r²SCAN run on Ga₁₂Pt₇Y₂ (space group P-6, #174) finished: bulk elastic modulus = 135 GPa